* m-HfO2, N-Cu pair (N_O–Cu_i), charge +1, spin 1/2, on the O site with 3 Hf at a mean 2.08 Å, about C1 symmetry, nucleus: Hf with 7 O at 2.04 to 2.23 Å and 1 Cu at 2.54 Å, 2.54 Å from the atom with the most spin: PBEsol on HSE06 geometries (remark: hardly checked against measurements for such a metal; the isotropic part lacks core polarization) isotropic ¹⁷⁷Hf hyperfine coupling a -4.71 MHz, axial ¹⁷⁷Hf hyperfine coupling b (A∥ = a + 2b) -0.21 MHz
* HfZrO4 (Pc, monoclinic), C-F pair (C_O–F_O), polar orthorhombic phase, Hf and Zr in alternate (001) planes, charge -2, spin 1/2, on the O site with 1 Hf and 2 Zr at a mean 2.11 Å and the O site with 2 Hf and 2 Zr at a mean 2.19 Å, about C1 symmetry, nucleus: Hf with 7 O at 2.05 to 2.26 Å, 3.23 Å from the atom with the most spin: PBEsol on HSE06 geometries (remark: hardly checked against measurements for such a metal; the isotropic part lacks core polarization) isotropic ¹⁷⁷Hf hyperfine coupling a -4.17 MHz, axial ¹⁷⁷Hf hyperfine coupling b (A∥ = a + 2b) 3.23 MHz